{"compound": "ordered In0.75Al0.25Sb0.5As0.5", "space_group": "C2", "system": "+0.8% biaxial strain parallel to (100)", "method": "r²SCAN", "calculated band gap [eV]": 0.42}
{"compound": "Pd2Ge", "space_group": "P63/mmc", "method": "PBE", "formation energy [eV/atom]": -0.39}